DFT results

With r²SCAN+rVV10, we obtain for AgK2SbBr6 in Fm-3m, cubic an E_form of -1.1 eV/atom.
With r²SCAN, we obtain for intermetallic Pt2BeZn in P4/mmm, tetragonal a total magnetic moment per atom of 0.0 μ_B/atom.
With r²SCAN, we obtain for wurtzite cuprous hydride an E_form of 0.1 eV/atom. When it is measured, the formation enthalpy is 5.1 kcal/mol (298 K).
Calculations on Sc3As2S in Immm, orthorhombic with r²SCAN yield an intrinsic resistivity at 300 K of 17 uOhm cm.